First-principles data

Within HSEsol, the (100) surface of RbMgMnCl6 in C2 (6.5 Å film) is found to have a magnetization M of 0.4 μB per atom. Within MACE-MPA-0 (machine-learned potential), a neutral Rh vacancy (11-fold site) in SrRh₆Sn₃As in P6̄m2 (33 atoms per supercell, pure elements as reference) is found to have a defect formation energy of 1.2 eV.